Computed values

clean Si(001)-2×1, reaction Ge2H6(g) → GeH3* + GeH3* (dissociative adsorption; the two halves go to facing atoms of two dimer rows) at whichever two nearby dimer atoms give the lowest path (bare Si and bare Si), 2.36 nm² cell by r2SCAN+rVV10 (remark: not checked against measurements) → adsorption energy of the reactant before it reacts (negative values mean binding) -0.71 eV, energy of reaction from isolated reactants to product, at the best site identified -2.57 eV